## Rb2TbHoTe4 (P2/m)
r2SCAN+rVV10 shifted to the HSE06 gap results
long-wavelength index of refraction: 2.48
ε_inf: 6.15
real part of the complex refractive index at 589 nm: 2.78
Δn (long-wavelength limit): 0.154
589 nm birefringence: 0.282
threshold energy for direct absorption of 1 per micrometer: 2.85 eV

## tetragonal ScMn4Ga8 (#139)
r2SCAN results
magnetization M: 0.78 μB per atom